When Cs3RbMn2Cl9 (P-3m1) is calculated with r²SCAN+U+rVV10, the mean Bader basin volume (Cs) is 38.2 Å³, the mean Bader basin volume (Rb) is 26.2 Å³, the mean Bader basin volume (Mn) is 10.4 Å³ and the mean Bader basin volume (Cl) is 31.4 Å³.
When CsLa2CuSe4 (Cmcm) is calculated with r²SCAN+rVV10, the mean Bader basin volume (Cs) is 35.9 Å³, the mean Bader basin volume (La) is 22.2 Å³, the mean Bader basin volume (Cu) is 15.5 Å³ and the mean Bader basin volume (Se) is 35.9 Å³.
We ran r2SCAN meta-GGA on ilmenite-type CdTiO3 and found that its mean Bader basin volume (Cd) is 14.0 Å³, its mean Bader basin volume (Ti) is 7.0 Å³ and its mean Bader basin volume (O) is 12.7 Å³.
When Sc6PdPt5 (Cmmm) is calculated with r2SCAN meta-GGA, the mean Bader basin volume (Sc) is 10.2 Å³, the mean Bader basin volume (Pd) is 22.5 Å³ and the mean Bader basin volume (Pt) is 25.8 Å³.
When La2PdCuGe4 (Amm2) is calculated with r2SCAN meta-GGA, the mean Bader basin volume (La) is 22.4 Å³, the mean Bader basin volume (Pd) is 20.0 Å³, the mean Bader basin volume (Cu) is 15.0 Å³ and the mean Bader basin volume (Ge) is 21.3 Å³.
When BaLaAuS3 (Cmcm) is calculated with r²SCAN+rVV10, the mean Bader basin volume (Ba) is 26.3 Å³, the mean Bader basin volume (La) is 20.3 Å³, the mean Bader basin volume (Au) is 22.7 Å³ and the mean Bader basin volume (S) is 28.1 Å³.
When Na2PbSnS4 (Pmn21) is calculated with r²SCAN+rVV10, the mean Bader basin volume (Na) is 9.8 Å³, the mean Bader basin volume (Pb) is 29.6 Å³, the mean Bader basin volume (Sn) is 18.3 Å³ and the mean Bader basin volume (S) is 36.1 Å³.
When Ti3VMn2 (P4/mmm) is calculated with r2SCAN meta-GGA, the mean Bader basin volume (Ti) is 12.0 Å³, the mean Bader basin volume (V) is 18.2 Å³ and the mean Bader basin volume (Mn) is 18.6 Å³.
We ran r2SCAN meta-GGA on Ca2Rh3In (R-3m) and found that its mean Bader basin volume (Ca) is 13.4 Å³, its mean Bader basin volume (Rh) is 22.8 Å³ and its mean Bader basin volume (In) is 19.6 Å³.
When Ag2AuSbTe4 (P2/m) is calculated with r²SCAN+rVV10, the mean Bader basin volume (Ag) is 20.5 Å³, the mean Bader basin volume (Au) is 24.1 Å³, the mean Bader basin volume (Sb) is 24.9 Å³ and the mean Bader basin volume (Te) is 30.1 Å³.
When FrAs2 (C2/m) is calculated with r²SCAN+rVV10, the mean Bader basin volume (Fr) is 41.6 Å³ and the mean Bader basin volume (As) is 31.1 Å³.
When LaCo2P2 (P4/nmm) is calculated with r2SCAN meta-GGA, the mean Bader basin volume (La) is 18.7 Å³, the mean Bader basin volume (Co) is 11.9 Å³ and the mean Bader basin volume (P) is 16.4 Å³.
We ran r2SCAN meta-GGA on Pr2HfS5 (Pnma) and found that its mean Bader basin volume (Pr) is 18.8 Å³, its mean Bader basin volume (Hf) is 12.4 Å³ and its mean Bader basin volume (S) is 24.8 Å³.
We ran r2SCAN meta-GGA on CaTa4O8 (Cm) and found that its mean Bader basin volume (Ca) is 11.4 Å³, its mean Bader basin volume (Ta) is 12.1 Å³ and its mean Bader basin volume (O) is 12.3 Å³.
When Na3TmSi2O7 (P63) is calculated with r2SCAN meta-GGA, the mean Bader basin volume (Na) is 9.1 Å³, the mean Bader basin volume (Tm) is 12.5 Å³, the mean Bader basin volume (Si) is 2.8 Å³ and the mean Bader basin volume (O) is 17.7 Å³.
We ran r²SCAN+rVV10 on Ag3ZrCl7 (Cm) and found that its mean Bader basin volume (Ag) is 21.8 Å³, its mean Bader basin volume (Zr) is 11.8 Å³ and its mean Bader basin volume (Cl) is 28.7 Å³.
We ran r2SCAN meta-GGA on YMg5In6 (Immm) and found that its mean Bader basin volume (Y) is 18.0 Å³, its mean Bader basin volume (Mg) is 8.4 Å³ and its mean Bader basin volume (In) is 36.5 Å³.
We ran r2SCAN meta-GGA on double perovskite NaGdMgWO6 and found that its mean Bader basin volume (Na) is 8.1 Å³, its mean Bader basin volume (Gd) is 13.7 Å³, its mean Bader basin volume (Mg) is 4.6 Å³, its mean Bader basin volume (W) is 8.6 Å³ and its mean Bader basin volume (O) is 13.4 Å³.
We ran r²SCAN+rVV10 on Ba2Sn2Bi (Cmmm) and found that its mean Bader basin volume (Ba) is 29.8 Å³, its mean Bader basin volume (Sn) is 36.8 Å³ and its mean Bader basin volume (Bi) is 47.8 Å³.
We ran r2SCAN meta-GGA on delafossite AgRhO2 (R-3m) and found that its mean Bader basin volume (Ag) is 18.9 Å³, its mean Bader basin volume (Rh) is 11.8 Å³ and its mean Bader basin volume (O) is 10.1 Å³.
We ran r²SCAN+rVV10 on C18H10F8 (P-1) and found that its mean Bader basin volume (C) is 9.6 Å³, its mean Bader basin volume (H) is 6.0 Å³ and its mean Bader basin volume (F) is 15.0 Å³.
When V6Mo5Cr (Cmmm) is calculated with r2SCAN meta-GGA, the mean Bader basin volume (V) is 10.9 Å³, the mean Bader basin volume (Mo) is 17.9 Å³ and the mean Bader basin volume (Cr) is 13.8 Å³.
We ran r2SCAN meta-GGA on PbZnSiO4 (Pna21) and found that its mean Bader basin volume (Pb) is 23.6 Å³, its mean Bader basin volume (Zn) is 10.7 Å³, its mean Bader basin volume (Si) is 2.8 Å³ and its mean Bader basin volume (O) is 15.5 Å³.
When PdPt6Ag (Amm2) is calculated with r2SCAN meta-GGA, the mean Bader basin volume (Pd) is 14.2 Å³, the mean Bader basin volume (Pt) is 16.0 Å³ and the mean Bader basin volume (Ag) is 13.6 Å³.